DFT results

Q: What does AM05 give for cubic perovskite MnKF3 (remark: in its own antiferromagnetic order)?
A: The net spin moment is 0.0 μB per atom.

Task: estimate the PBE+U result for iseite (Mo3Mn2O8) (remark: it relaxed far from the starting structure; in its own antiferromagnetic order).
Answer: net spin moment 0.0 μB per atom

Q: What does r²SCAN0 give for Co3Lu in R-3m, rhombohedral?
A: The net spin moment is 1.1 μB per atom.

Q: What does PBE0 give for W10O29 in P2/m, monoclinic?
A: The net spin moment is 0.0 μB per atom.

Q: What does optB88-vdW give for 2-MnP4 in P-1?
A: The net spin moment is 0.0 μB per atom.

Q: What does r²SCANh give for monoclinic WNiO4 (remark: in its own antiferromagnetic order)?
A: The net spin moment is 0.0 μB per atom.

Task: estimate the rVV10 result for cubic Laves phase Co2Zr.
Answer: net spin moment 0.1 μB per atom

Task: estimate the rVV10 result for B2 RuZr in Pm-3m, cubic.
Answer: net spin moment 0.0 μB per atom

Q: What does vdW-DF-cx give for zinc-blende MnS (remark: in its own antiferromagnetic order)?
A: The net spin moment is 0.0 μB per atom.

Task: estimate the PBE+D3 result for Gd5Si3 in P63/mcm, hexagonal.
Answer: net spin moment 4.7 μB per atom

Q: What does HSE06 give for tetragonal Fe2B?
A: The net spin moment is 1.8 μB per atom.
When it is measured, the saturation moment per atom is 1.27 μB (0 K, absolute saturation).

Q: What does BEEF-vdW give for infinite-layer NiLaO2 (remark: in its own antiferromagnetic order)?
A: The net spin moment is 0.0 μB per atom.